Simulation summary

clean c-TaN(100) with a distorted structure, surface Ta atom (bonded to H and 5 N; 0.5 Å below the adsorbate-free surface's top heavy atom) beside reacted HF (split into F (on Ta) and H (on Ta)), coverage 0.65 per nm² by RPBE ΔSCF on r²SCAN+rVV10 geometries (remark: its lab check passed, but had no case like this; the thin slab distorts; the surface is metastable, as it has a lower form; the slab is probably too thin, so it may be 0.4 eV off; its calibration, in a metal, may not carry over; other products may be lower) → tantalum 4f7/2 electron binding energy below the Fermi level after calibration against a single experimental peak 23.60 eV
amorphous SiO2 with 4.1 Si-CH3 per nm², Ta atom (bonded to 5 Cl, and to O of the surface) of intact adsorbed TaCl5, coverage 0.69 per nm² by HSE06 ΔSCF on r²SCAN+rVV10 geometries (remark: its lab check passed, but had no case like this; one small patch, and a learned potential made the glass; its calibration, in a metal, may not carry over; less sure for a transition metal in a compound) → Ta 4f7/2 BE (vs. E_vac of the adsorbate-free surface, one-point calibration to experiment) 32.49 eV
bare Ir(111), Ta atom (bonded to 5 Cl, and to 3 Ir of the surface) of intact adsorbed TaCl5, coverage 0.98 per nm² by PBEsol ΔSCF on r²SCAN+rVV10 geometries (remark: its lab check passed, but had no case like this; its calibration, in a metal, may not carry over; less sure for a transition metal in a compound) → tantalum 4f7/2 electron binding energy below the Fermi level after calibration against a single experimental peak 24.12 eV
clean Ta(110) surface, surface Ta atom (bonded to 10 Ta; level with the surface's top heavy atom; one of 16 alike) by RPBE ΔSCF on r²SCAN+rVV10 geometries → tantalum 4f7/2 electron binding energy below the Fermi level after calibration against a single experimental peak 21.89 eV, Ta 4f7/2 binding energy shift relative to the substrate peak 0.33 eV
a-Al₂O₃ (7.2 OH/nm²), Ta atom (bonded to 5 F, and to 3 O of the surface) of intact adsorbed TaF5, coverage 0.90 per nm² by HSE06 ΔSCF on r²SCAN+rVV10 geometries (remark: its lab check passed, but had no case like this; one small patch, and a learned potential made the glass; the surface is metastable, as it has a lower form; its calibration, in a metal, may not carry over; a bond of the surface opens; less sure for a transition metal in a compound) → Ta 4f7/2 BE (vs. E_vac of the adsorbate-free surface, one-point calibration to experiment) 32.83 eV
clean Mo(110) surface, Ta atom (in C8H24N4Ta; bonded to 4 N, and to 2 Mo of the surface) of reacted Ta(NMe2)5 (split into C8H24N4Ta (on Mo) and C2H6N (on Mo)), coverage 0.89 per nm² by RPBE ΔSCF on r²SCAN+rVV10 geometries (remark: its lab check passed, but had no case like this; its calibration, in a metal, may not carry over; other products may be lower; less sure for a transition metal in a compound) → tantalum 4f7/2 electron binding energy below the Fermi level after calibration against a single experimental peak 23.49 eV